PET-OMAD-S (machine-learned potential) predicts that Sc substituting for Ca (site 1 of 2) in Ca2ZnTeO6 in R3 (1 in 6) has a substitution energy of -1.18 eV.
PBEsol predicts that the (100) surface plane of orthorhombic perovskite bismuth indate in Pna2$_{1}$, No. 33 (11.9 Å slab) has an ionization energy of 6.00 eV.
r²SCAN gives the (110) surface plane of orthorhombic Cu$_{2}$HgGeS$_{2}$Te$_{2}$ in Fmm2, No. 42 (8.7 Å slab) (remark: doubtful: the cells may differ in a second way, such as a distortion that only some of them made, so their differences needn't come from the stated change) an ionization energy of 4.91 eV.
EAM (force field) predicts that monoclinic Pt$_{2}$NiCu$_{3}$ in C2/m, No. 12 has a bulk modulus of 176 GPa.
HSE06 gives the (100) surface plane of monoclinic CaP$_{3}$ (calcium triphosphide) in C2/m, No. 12 (7.9 Å slab) an electron affinity of 3.86 eV.
r²SCAN predicts that Co substituting for Cu in Cu3AsS4 in P-43m (1 in 12) (remark: doubtful) has a substitution energy of -0.12 eV.
r2SCAN+D3(BJ) predicts that a nanosheet of monoclinic W$_{2}$MoS$_{4}$Te$_{2}$ in Cm, No. 8 (2 ML) (remark: doubtful) has an ionization energy of 3.78 eV.
r²SCAN gives gallium-site selenium (Se$_{Ga}$) in wolframite-type gallium tantalate (1-in-4 replacement) (remark: doubtful: differences from other cells or methods may come from unequal k-meshes, smearings or other settings) a largest spin moment on one atom of 0.261 μB.
HSE06 gives neutral antisite titanium on the platinum sublattice (Ti$_{Pt}$) (site 1 of 4) in tetragonal TiPt$_{9}$Pd$_{2}$ in P4/mmm, No. 123 (relative to the pure elements, supercell of 24 atoms) (remark: doubtful: it includes the strain energy of another functional's geometry) a formation energy of -1.04 eV.
PBEsol predicts that rhombohedral RhPt$_{2}$Zn in R$\bar{3}$m, No. 166 has a longitudinal speed of sound in a polycrystal of 4.712 km/s, a transverse speed of sound in a polycrystal of 2.341 km/s and an elastic Debye temperature of 322.9 K.
HISS predicts that the (001) surface plane of monoclinic BaPdIn in C2/m, No. 12 (22.8 Å slab) has a work function of 2.27 eV.
PBE0-1/3 gives cobalt-site gallium (Ga$_{Co}$) in monoclinic NaH$_{3}$Co$_{2}$Mo$_{2}$O$_{10}$ in C2/m, No. 12 (1-in-4 replacement) (remark: doubtful) a theoretical widest gap near the Fermi level of 2.627 eV and a theoretical gap between filled and empty levels of 2.627 eV.
PBEsol predicts that the (010) surface plane of monoclinic Cu$_{4}$ZnAl in C2/m, No. 12 (5.2 Å slab) has a work function of 4.42 eV.
r²SCAN gives the (110) surface plane of cubic CaZnSn in F$\bar{4}$3m, No. 216 (7.0 Å slab) a surface energy of 0.85 J/m2.
HSE06 predicts that the (111) surface plane of cubic La$_{2}$NiGa$_{6}$ in Fm$\bar{3}$m, No. 225 (5.1 Å slab) has a work function of 2.96 eV.
HSE06 gives orthorhombic SrSnSeTe in Pmm2, No. 25 a theoretical widest gap near the Fermi level of 0.791 eV and a theoretical gap between filled and empty levels of 0.791 eV.
HSE12s+SOC gives the (010) surface plane of monoclinic GaAlSSe$_{2}$ in Cc, No. 9 (23.0 Å slab) a theoretical band gap of 3.03 eV.
PET-OMAD-S (machine-learned potential) gives the (110) surface plane of monoclinic Nb$_{2}$W$_{6}$Mo$_{3}$ in C2/m, No. 12 (13.2 Å slab) a surface energy of 3.27 J/m2.
r2SCAN+D3(BJ) predicts that monoclinic Te$_{6}$AsP$_{7}$ in Pm, No. 6 (remark: doubtful: it includes the strain energy of another functional's geometry) has a formation energy of 0.21 eV/atom.
r2SCAN+SOC predicts that Au substituting for Cu (site 4 of 4) in Cu11Al in P-62m (1 in 33) (remark: doubtful: it includes the strain energy of another functional's geometry) has a substitution energy of -0.08 eV.
HISS+SOC gives the (110) surface plane of monoclinic Ba$_{4}$Sr$_{3}$Ca$_{2}$ in C2/m, No. 12 (12.5 Å slab) a work function of 2.47 eV.
HISS gives a neutral vacant lanthanum site (Va$_{La}$) (site 4 of 4) in tetragonal La$_{9}$ScSn$_{2}$ in P4/mmm, No. 123 (24 atoms per supercell) a density of states within about 0.4 eV of the Fermi level of 0.971 states/eV per atom.
LAK gives hexagonal Ru$_{3}$Ge in P6$_{3}$/mmc, No. 194 a volume of 14.3 Å³/atom.
PBEsol gives a (001)-cut slab of CsLiPbSe$_{2}$ (≈10-Å-thick layer with the outermost Cs substituted by K, indices in the ordered crystal's lattice basis) an electron affinity of 2.67 eV.
r²SCAN predicts that rhombohedral CrAlF$_{6}$ in R$\bar{3}$, No. 148 has a lattice constant a of 4.911 Å and a lattice constant c of 12.88 Å.
HSEsol gives a neutral vacant titanium site (Va$_{Ti}$) (4-fold site) in trigonal Ti$_{6}$GeSi$_{2}$ in P31m, No. 157 (54 atoms per supercell) a density of states within about 0.4 eV of the Fermi level of 0.484 states/eV per atom.
PBEsol+SOC predicts that platinum-site iridium (Ir$_{Pt}$) in monoclinic PtAgO$_{2}$ in C2/m, No. 12 (1-in-6 replacement) (remark: doubtful: the moment doesn't fit the electron count, so bands are partly filled on this k-mesh) has a net spin moment of the cell of 0.501 μB, a largest spin moment on one atom of 0.201 μB and a largest orbital moment on one atom, in size of 0.112 μB.
PBEsol predicts that a neutral vacant barium site (Va$_{Ba}$) (site 2 of 2) in trigonal Ba$_{3}$CaSn$_{2}$O$_{9}$ in P$\bar{3}$m1, No. 164 (30 atoms per supercell) has a density of states within about 0.4 eV of the Fermi level of 0.984 states/eV per atom.
r²SCAN predicts that calcium-site strontium (Sr$_{Ca}$) (3-fold site) in triclinic Ca$_{5}$Au$_{2}$ in P$\bar{1}$, No. 2 (1-in-20 replacement) has a lattice constant a of 6.940 Å, a lattice constant b of 7.748 Å, a lattice constant c of 9.105 Å, a mean distance from the doped site to its 3 nearest neighbours of 3.222 Å and a change in volume per atom of 1.071 %.
HISS predicts that the (110) surface plane of orthorhombic Sr$_{2}$SnO$_{4}$ (strontium orthostannate) in Cmce, No. 64 (10.4 Å slab) has an ionization energy of 6.65 eV.
LDA gives the (110) surface plane of monoclinic BaPt$_{2}$Sb$_{2}$ in C2/m, No. 12 (19.1 Å slab) a work function of 3.72 eV.
MACE-MPA-0+D3(BJ) (machine-learned potential) gives orthorhombic Mg$_{2}$GeO$_{4}$ (magnesium orthogermanate) in Fddd, No. 70 a lowest optical phonon at the zone centre (negative if imaginary) of 35.06 cm⁻¹.